At the LAK on r²SCAN geometries level, an In atom (bonded to 6 O at 2.10 to 2.28 Å) in amorphous oxide of In and Zn in the atomic ratio 1:1 (no defects, quench #1) (remark: such values missed their lab check, which had only other elements; a learned potential made the glass; the sign means little, as η is near 1) shows a quadrupole coupling C_Q of ¹¹⁵In of 177 MHz.

At the rev-vdW-DF2//r²SCAN+rVV10 level, the etch step *WOF + *F → WOF2(g) (the W is an adatom, and takes F from the terrace) on (110) surface of tungsten carrying 8.0 F per nm² on the terrace (periodic surface cell, 1.13 nm² in area) (remark: not checked against measurements; a higher saddle may lie on the way; other bonds change too; the saddle may be that of another motion) shows an activation barrier of 0.81 eV.

At the DFT-r2SCAN level, an N vacancy near the interface of a Si3N4 layer on the polar faces of GaN (1.5 Å into the amorphous Si3N4 from interface 1, the Ga face, (0001), of GaN against Si3N4, total charge +1, reaction: the N vacancy + H2 → 2 H on its cations) (remark: one path at one site in one model; the bonds that change differ from those named; only H's modes are counted; not checked against measurements) shows a zero-point correction to the forward barrier (with hydrogen) of -0.071 eV, a zero-point correction to the forward barrier (with deuterium) of -0.050 eV, a zero-point correction to the reverse barrier (with hydrogen) of -0.084 eV, a zero-point correction to the reverse barrier (with deuterium) of -0.059 eV, a zero-point correction to the reaction energy (with hydrogen) of 0.013 eV and a zero-point correction to the reaction energy (with deuterium) of 0.009 eV.

At the DFT-HSE06 level, an aluminum–nitrogen divacancy (V_Al–V_N) in wurtzite aluminum nitride (P63mc, no. 186) (most favourable atomic arrangement for each defect charge) (remark: not checked against measurements) shows a transition level above valence band (0/-1) of 2.32 eV, a pressure coefficient of the transition level's height above the valence band (0/-1) of -24 meV/GPa and a pressure coefficient of the transition level's depth below the conduction band (0/-1) of 68 meV/GPa.

At the PBE0-D3(BJ)//ωB97X-D3(BJ) level, the reactant complex of the gas-phase ligand exchange NbH3Cp2 + Al(CH3)3 → NbH2(CH3)Cp2 + AlH(CH3)2 (singlet) (remark: not checked against measurements) shows an enthalpy at 298 K relative to the separated reactants of -72.1 kJ/mol.

According to ωB97X-D3(BJ), gaseous Si(SiH3)F⁻ (doublet, anion of: fluoro(silyl)silicon) has a Si-Si distance of 2.379 Å, a Si-F distance (center to ligand) of 1.700 Å and a F-Si-Si angle (at the central atom) of 97 degrees.

At the B2GP-PLYP-D3(BJ)//ωB97X-D3(BJ) level, gas-phase negative ion formation via e⁻ + NiHBr → NiH + Br⁻ (remark: not checked against measurements; spin-contaminated) shows a thermochemical threshold energy at 0 K of -0.01 eV.

At the r²SCAN+rVV10 with HSE06 band edges level, P incorporated on the O sublattice (P_O) in α-tin monoxide (P4/nmm, no. 129) (under the most favourable growth conditions for the dopant, Δμ_P = -1.46 eV and Δμ_O = -2.93 eV relative to the elemental phases) (remark: an unsure finite-size correction; not converged with the cell's size; not checked against measurements) shows a formation energy with Fermi level at valence band top (charge -1) of 3.69 eV and a formation energy with Fermi level in mid gap of 3.55 eV.